Computed values

SiHCl3 adsorbed on Si-terminated IrSi(011) (axes b < a < c) precovered with 2.5 CH2CHCH2 per nm², 1.57 nm² cell; rev-vdW-DF2; net Bader charge on the adsorbate -0.02 e; work function change on adsorption 0.20 eV; highest harmonic wavenumber of the adsorbate 2184 cm-1
bixbyite-structured Y2O3 (111) surface without adsorbates, etch step CH3Cl(g) → CH3 (on 1 O) + Cl (on 3 Y) (CH3Cl breaking its C-Cl bond), periodic slab with a lateral area of 1.94 nm²; HSE06-D3(BJ)//r²SCAN+rVV10; calculated gap of the thin slab with its surface states (before the step) 4.36 eV; highest occupied level of the slab (before the step, relative to vacuum) -6.38 eV; lowest unoccupied level of the slab (before the step, relative to vacuum) -2.01 eV; calculated gap of the thin slab with its surface states (at the transition state) 2.05 eV; calculated gap of the thin slab with its surface states (with the products adsorbed) 4.39 eV
MFM capacitor at V = 0 (film: Pca21 Hf0.5Zr0.5O2 (001), both electrodes: Au (110)), idealized single-domain stack with sharp interfaces, ordered alloy film of 8 cation planes, its in-plane lattice imposed on cubic close-packed Au, polarization taken as the change from cubic fluorite; r²SCAN+rVV10 (remark: not checked against measurements; the electrode is strained by up to 6.0%; an electrode reconstructed); out-of-plane electric field in the film (negative if it opposes the polarization) 0.5 MV/cm
zinc-blende GaAs (space group F-43m), Mg on Ga's site next to O on As's site, charge 0, Cs symmetry, local vibrational mode: the 2nd highest of 4; r2SCAN meta-GGA; harmonic wavenumber 452 cm-1; harmonic wavenumber (64-site cell, one k-point) 450 cm-1; harmonic wavenumber (¹⁸O in place of ¹⁶O at the defect's O) 428 cm-1
α-cristobalite SiO2(101) slab bearing 4.9 single silanols (≡Si-OH) per square nanometer of surface, gain peak (mostly the umbrella of CH3 bonded to C) in the infrared difference spectrum (after less before, reacting groups only, field normal to the surface, 20 cm-1 line width) of the step O-H* + Hf(OiPr)4 → O-Hf(OiPr)3* + iPrOH, lateral cell size 1.6 nm²; r²SCAN+rVV10 (remark: such values missed their lab check in r2SCAN+rVV10; the product may have lower forms); harmonic wavenumber 1382 cm-1
clean 2×1-reconstructed Si(001) surface, band of the Si-Ge stretch of GeH3 bonded to Si (mixed with the motion of the slab's own bonds; one mode per cell) at the reacting site after the step GeH4(g) → GeH3* + H* (at the two atoms of one dimer (bare Si and bare Sn)), lateral cell size 2.4 nm²; rev-vdW-DF2 (remark: the product may have lower forms); mean length of the stretching bonds 2.391 Å
non-crystalline Ga-Zn oxide of metal composition Ga:Zn = 1:5, O atom (neighbours Zn at 1.86 Å (which has 2 O), Zn at 1.92 Å (4 O), Zn at 1.92 Å (4 O); 3.04 Å from the defect) at an O vacancy holding one H (charge 0; as H on metal; the missing O was bonded to 1 Ga and 3 Zn; nearest metals Zn at 1.6 Å, Ga at 1.9 Å, Zn at 2.3 Å, Zn at 2.3 Å and Ga at 3.2 Å); HSE06 on r²SCAN geometries (remark: a learned potential made the glass; it may ionize in a larger cell; this form is never the stable one in HSE06); net s spin on the atom (in its PAW sphere) 0.006 electrons; net p spin on the atom (in its PAW sphere) 0.037 electrons
4H-SiC (space group P63mc), Cl on C's site next to vanadium (V, which isn't a vacancy) on Si's site, 4H polytype, charge 0, spin 1, on the quasi-cubic site of C and the quasi-cubic site of Si, about Cs symmetry, nucleus: V with 4 C at 1.98 to 2.46 Å and 1 Cl at 2.35 Å, part of the defect and with the most spin; HSE06 hybrid DFT (remark: transition-metal guests' couplings missed their lab check; the orbital term is left out, and may be large); principal ⁵¹V hyperfine value (smallest in size) -20.1 MHz; principal ⁵¹V hyperfine value (middle in size) -145 MHz; principal ⁵¹V hyperfine value (largest in size) -147 MHz; core-polarization part of the isotropic ⁵¹V hyperfine coupling -223 MHz
gas-phase dissociative electron attachment e⁻ + BMe2(NHtBu) → BMe(NHtBu) + CH3⁻; CCSD(T)//ωB97X-D3(BJ) (remark: not checked against measurements); thermochemical threshold energy at 0 K 4.23 eV
hexagonal gallium(III) nitride, Os at the Ga position, most favourable atomic arrangement for each defect charge; r2SCAN meta-GGA (remark: not checked against measurements); transition level above valence band (+2/+1) 0.62 eV; pressure coefficient of the transition level's height above the valence band (+2/+1) -9 meV/GPa; pressure coefficient of the transition level's depth below the conduction band (+2/+1) 45 meV/GPa
α-aluminum oxide (space group R-3c), defect pair of Ge at the Al position and Ca at the Al position, charge +1, spin 1/2, about C1 symmetry, nucleus: Al with 6 O at 1.84 to 1.98 Å, 1.87 Å from the atom with the most spin; DD-PBE0 on HSE06 geometries (remark: the isotropic part lacks core polarization); isotropic ²⁷Al hyperfine coupling a -12.2 MHz; axial ²⁷Al hyperfine coupling b (A∥ = a + 2b) 0.75 MHz
non-crystalline MgSiO3, reaction Mg-O + H2 → Mg-H + H-O of one molecule with one Mg-O bond, one representative 2.03 Å bond, the attacked magnesium having 5 O neighbours and the leaving O having 1 Si and 2 Mg neighbours at 121° and 124° from the bond, in the reacted configuration; r²SCAN+rVV10 (remark: a learned potential made the glass; other bonds change too); Bader charge of the attacked Mg 1.67 e; Bader charge of the leaving O -1.58 e; Bader charge of the molecule's attacking H -0.74 e; Bader charge of the transferred H 0.67 e
bare monoclinic HfO2(-111), reaction SiH(NMe2)3 → SiH(NMe2)2* + NMe2* (dissociative adsorption), 1.31 nm² cell; RPBE//r²SCAN+rVV10 (remark: not checked against measurements); adsorption energy before reaction (negative if bound) 0.75 eV; reaction energy (from the separated reactants to the product) 0.55 eV; reaction energy (from the separated reactants to the product, at the best site found) -0.06 eV
the second transition state in the aqueous cleavage of the In-As bond of In(OH)2(H2O)-AsH2 (a cluster model of InAs) by OH⁻, no further explicit waters, etchant at 1 mol/L, hydrolysis; at this point: H transfer; ωB97M-V/SMD//B3LYP-D4; In-As Wiberg bond order (bond to the leaving group) 0.05; intrinsic atomic orbital charge on the central In 1.61 e; intrinsic atomic orbital charge on the leaving As -0.42 e
non-crystalline Ga-Zn oxide of metal composition Ga:Zn = 1:1, O atom (bonded to 1 Ga and 2 Zn; to 2 Ga and 2 Zn without the defect; 3.22 Å from the defect) at an O vacancy holding two H (charge +2; as one H on metal and a hydroxyl; the missing O was bonded to 1 Ga and 2 Zn; nearest metals Ga at 1.7 Å, Zn at 2.1 Å, Zn at 2.1 Å, Zn at 2.9 Å and Zn at 3.8 Å); r2SCAN meta-GGA (remark: such values missed their lab check; a learned potential made the glass); quadrupole coupling C_Q of ¹⁷O 4.03 MHz; field-gradient asymmetry η 0.69
layer of atomic oxygen on the (111) surface of palladium, 15.1 × 10¹⁴ O atoms/cm²; RPBE on rescaled rev-vdW-DF2 geometries (remark: the same calculation in rev-vdW-DF2 missed its lab check on pure metals; metastable, as a structure with a displaced host atom lies over 1 eV lower); mean adsorption energy per O atom (O taken from gaseous H2O minus H2, negative if exothermic) 2.38 eV